First-principles data

At the r2SCAN+SOC level, the (010) surface of Ir5RhAl6 in Cmmm (6.3 Å film) shows a calculated band gap of 0.00 eV.